At the AMSET without the carriers' screening of phonons (r2SCAN's bands fitted to HSE06's, with spin-orbit coupling) level, Y2TeS2 in Immm shows a mobility of electrons at 900 K by AMSET of 6 cm²/(V s), a peak power factor with electrons at 900 K by AMSET of 13.1 μW/(cm K²), a Seebeck coefficient with 10¹⁹ electrons per cm³ at 900 K by AMSET of -477 μV/K, a peak figure of merit with electrons at 900 K for an assumed lattice of 0.67, a mobility of electrons at 900 K by AMSET along the second-best axis of 5 cm²/(V s) and a rate at which polar phonons scatter electrons in the pure crystal at 900 K of 405.9 per ps.
According to AMSET without the carriers' screening of phonons (r2SCAN's bands fitted to HSE06's, with spin-orbit coupling), Bi3SbO7 in P-1 has a mobility of electrons at 900 K by AMSET of 1 cm²/(V s), a peak power factor with electrons at 900 K by AMSET of 2.1 μW/(cm K²), a Seebeck coefficient with 10¹⁹ electrons per cm³ at 900 K by AMSET of -477 μV/K, a peak figure of merit with electrons at 900 K for an assumed lattice of 0.18, a mobility of electrons at 900 K by AMSET along the second-best axis of 1 cm²/(V s) and a rate at which polar phonons scatter electrons in the pure crystal at 900 K of 886.8 per ps.
At the AMSET without the carriers' screening of phonons (r2SCAN's bands fitted to HSE06's, with spin-orbit coupling) level, Sr3Al2O6 in C2/c (temperature: 900, bands: hse06, carriers: electrons, doping: 19) shows a mobility of electrons at 900 K by AMSET of 6 cm²/(V s), a mobility of electrons at 900 K by AMSET along the second-best axis of 6 cm²/(V s), a share of polar phonons in the pure crystal's scattering of electrons at 900 K of 99 %, a rate at which polar phonons scatter electrons in the pure crystal at 900 K of 702.4 per ps, a mobility with 10¹⁹ electrons per cm³ at 900 K by AMSET of 5 cm²/(V s) and a conductivity with 10¹⁹ electrons per cm³ at 900 K by AMSET of 9 S/cm.
At the AMSET without the carriers' screening of phonons (r2SCAN's bands fitted to HSE06's, with spin-orbit coupling) level, LiZn2F5 in C2/c (temperature: 900, bands: hse06, carriers: electrons, doping: 19) shows a mobility of electrons at 900 K by AMSET of 3 cm²/(V s), a mobility of electrons at 900 K by AMSET along the second-best axis of 3 cm²/(V s), a share of polar phonons in the pure crystal's scattering of electrons at 900 K of 99 %, a rate at which polar phonons scatter electrons in the pure crystal at 900 K of 1049.9 per ps, a mobility with 10¹⁹ electrons per cm³ at 900 K by AMSET of 3 cm²/(V s) and a conductivity with 10¹⁹ electrons per cm³ at 900 K by AMSET of 4 S/cm.
According to AMSET without the carriers' screening of phonons (r2SCAN's bands fitted to HSE06's, with spin-orbit coupling), MgZnSeS in P3m1 has a mobility of electrons at 900 K by AMSET of 47 cm²/(V s), a peak power factor with electrons at 900 K by AMSET of 4.1 μW/(cm K²), a Seebeck coefficient with 10¹⁹ electrons per cm³ at 900 K by AMSET of -230 μV/K, a peak figure of merit with electrons at 900 K for an assumed lattice of 0.29, a mobility of electrons at 900 K by AMSET along the second-best axis of 51 cm²/(V s) and a rate at which polar phonons scatter electrons in the pure crystal at 900 K of 171.8 per ps.
At the AMSET without the carriers' screening of phonons (r2SCAN's bands fitted to HSE06's, with spin-orbit coupling) level, Mg2GeSiP4 in I-4 shows a mobility of electrons at 900 K by AMSET of 39 cm²/(V s), a peak power factor with electrons at 900 K by AMSET of 22.5 μW/(cm K²), a Seebeck coefficient with 10¹⁹ electrons per cm³ at 900 K by AMSET of -401 μV/K, a peak figure of merit with electrons at 900 K for an assumed lattice of 1.09, a mobility of electrons at 900 K by AMSET along the second-best axis of 35 cm²/(V s) and a rate at which polar phonons scatter electrons in the pure crystal at 900 K of 79.5 per ps.
At the AMSET without the carriers' screening of phonons (r2SCAN's bands fitted to HSE06's, with spin-orbit coupling) level, PbZrO4 in P2/c (temperature: 900, bands: hse06, carriers: electrons, doping: 19) shows a mobility of electrons at 900 K by AMSET of 5 cm²/(V s), a mobility of electrons at 900 K by AMSET along the second-best axis of 7 cm²/(V s), a share of polar phonons in the pure crystal's scattering of electrons at 900 K of 96 %, a rate at which polar phonons scatter electrons in the pure crystal at 900 K of 456.7 per ps, a mobility with 10¹⁹ electrons per cm³ at 900 K by AMSET of 5 cm²/(V s) and a conductivity with 10¹⁹ electrons per cm³ at 900 K by AMSET of 8 S/cm.
At the AMSET without the carriers' screening of phonons (r2SCAN's bands fitted to HSE06's, with spin-orbit coupling) level, Be2SnGeSb4 in I-4 shows a mobility of electrons at 900 K by AMSET of 256 cm²/(V s), a Seebeck coefficient with 10¹⁹ electrons per cm³ at 900 K by AMSET of -292 μV/K, a mobility of electrons at 900 K by AMSET along the second-best axis of 318 cm²/(V s), a rate at which polar phonons scatter electrons in the pure crystal at 900 K of 15.9 per ps, a share of polar phonons in the pure crystal's scattering of electrons at 900 K of 87 % and a conductivity with 10¹⁹ electrons per cm³ at 900 K by AMSET of 327 S/cm.
According to AMSET without the carriers' screening of phonons (r2SCAN's bands fitted to HSE06's, with spin-orbit coupling), SrW2O6 in C2/m has a mobility of electrons at 900 K by AMSET of 0.0 cm²/(V s), a peak power factor with electrons at 900 K by AMSET of 2.2 μW/(cm K²), a Seebeck coefficient with 10¹⁹ electrons per cm³ at 900 K by AMSET of -646 μV/K, a peak figure of merit with electrons at 900 K for an assumed lattice of 0.19, a mobility of electrons at 900 K by AMSET along the second-best axis of 0.0 cm²/(V s) and a rate at which polar phonons scatter electrons in the pure crystal at 900 K of 1300.8 per ps.
At the AMSET without the carriers' screening of phonons (r2SCAN's bands fitted to HSE06's, with spin-orbit coupling) level, SnW2O8 in P2/c shows a mobility of electrons at 900 K by AMSET of 2 cm²/(V s), a peak power factor with electrons at 900 K by AMSET of 2.0 μW/(cm K²), a Seebeck coefficient with 10¹⁹ electrons per cm³ at 900 K by AMSET of -418 μV/K, a peak figure of merit with electrons at 900 K for an assumed lattice of 0.16, a mobility of electrons at 900 K by AMSET along the second-best axis of 2 cm²/(V s) and a rate at which polar phonons scatter electrons in the pure crystal at 900 K of 624.9 per ps.
At the AMSET without the carriers' screening of phonons (r2SCAN's bands fitted to HSE06's, with spin-orbit coupling) level, Tl2CdSnTe4 in I-42m shows a mobility of electrons at 900 K by AMSET of 17 cm²/(V s), a peak power factor with electrons at 900 K by AMSET of 13.8 μW/(cm K²), a Seebeck coefficient with 10¹⁹ electrons per cm³ at 900 K by AMSET of -414 μV/K, a peak figure of merit with electrons at 900 K for an assumed lattice of 0.85, a mobility of electrons at 900 K by AMSET along the second-best axis of 16 cm²/(V s) and a rate at which polar phonons scatter electrons in the pure crystal at 900 K of 263.9 per ps.
At the AMSET without the carriers' screening of phonons (r2SCAN's bands fitted to HSE06's, with spin-orbit coupling) level, LaGaTe2 in R-3m (temperature: 900, bands: hse06, carriers: electrons, doping: 19) shows a mobility of electrons at 900 K by AMSET of 9 cm²/(V s), a mobility of electrons at 900 K by AMSET along the second-best axis of 11 cm²/(V s), a share of polar phonons in the pure crystal's scattering of electrons at 900 K of 96 %, a rate at which polar phonons scatter electrons in the pure crystal at 900 K of 375.4 per ps, a mobility with 10¹⁹ electrons per cm³ at 900 K by AMSET of 8 cm²/(V s) and a conductivity with 10¹⁹ electrons per cm³ at 900 K by AMSET of 14 S/cm.
According to AMSET without the carriers' screening of phonons (r2SCAN's bands fitted to HSE06's, with spin-orbit coupling), Bi3W2SbO12 in P1 has a mobility of electrons at 900 K by AMSET of 1 cm²/(V s), a peak power factor with electrons at 900 K by AMSET of 2.5 μW/(cm K²), a Seebeck coefficient with 10¹⁹ electrons per cm³ at 900 K by AMSET of -467 μV/K, a peak figure of merit with electrons at 900 K for an assumed lattice of 0.19, a mobility of electrons at 900 K by AMSET along the second-best axis of 2 cm²/(V s) and a rate at which polar phonons scatter electrons in the pure crystal at 900 K of 993.4 per ps.
According to AMSET without the carriers' screening of phonons (r2SCAN's bands fitted to HSE06's, with spin-orbit coupling), chalcopyrite BeGeP2 has a mobility of electrons at 900 K by AMSET of 94 cm²/(V s), a peak power factor with electrons at 900 K by AMSET of 70.6 μW/(cm K²), a Seebeck coefficient with 10¹⁹ electrons per cm³ at 900 K by AMSET of -437 μV/K, a peak figure of merit with electrons at 900 K for an assumed lattice of 1.86, a mobility of electrons at 900 K by AMSET along the second-best axis of 112 cm²/(V s) and a rate at which polar phonons scatter electrons in the pure crystal at 900 K of 35.4 per ps.
At the AMSET without the carriers' screening of phonons (r2SCAN's bands fitted to HSE06's, with spin-orbit coupling) level, Bi2CuSe3Cl in C2/m (temperature: 900, bands: hse06, carriers: electrons, doping: 19) shows a mobility of electrons at 900 K by AMSET of 8 cm²/(V s), a mobility of electrons at 900 K by AMSET along the second-best axis of 8 cm²/(V s), a share of polar phonons in the pure crystal's scattering of electrons at 900 K of 95 %, a rate at which polar phonons scatter electrons in the pure crystal at 900 K of 352.7 per ps, a mobility with 10¹⁹ electrons per cm³ at 900 K by AMSET of 8 cm²/(V s) and a conductivity with 10¹⁹ electrons per cm³ at 900 K by AMSET of 13 S/cm.
According to AMSET without the carriers' screening of phonons (r2SCAN's bands fitted to HSE06's, with spin-orbit coupling), La3AlTe6 in Cmc21 has a mobility of electrons at 900 K by AMSET of 6 cm²/(V s), a peak power factor with electrons at 900 K by AMSET of 4.9 μW/(cm K²), a Seebeck coefficient with 10¹⁹ electrons per cm³ at 900 K by AMSET of -422 μV/K, a peak figure of merit with electrons at 900 K for an assumed lattice of 0.38, a mobility of electrons at 900 K by AMSET along the second-best axis of 3 cm²/(V s) and a rate at which polar phonons scatter electrons in the pure crystal at 900 K of 330.5 per ps.